Simulation summary

- Si(110) surface with all other sites capped by H, band of the rock of SiH2 bonded to C and Si (mixed with the motion of the slab's own bonds; one mode per cell) at the reacting site before the step SiH2CH3* → SiH* + CH4(g) (at two bonded surface atoms (Si-SiH2CH3 and Si-H)), 1.3 nm² cell: rev-vdW-DF2 (remark: less sure, as it couples to atoms that were held) ω_harm 432 cm⁻¹
- amorphous SiO2 with 2.1 OSiMe3/nm² and 2.1 OH/nm², band of the O-H stretch of weakly hydrogen-bonded OH bonded to Si (2 modes per cell), 1.5 nm² cell: rev-vdW-DF2 (remark: such values missed their lab check in r2SCAN+rVV10; one small patch, and a learned potential made the glass) intensity-weighted mean harmonic frequency 3584 cm⁻¹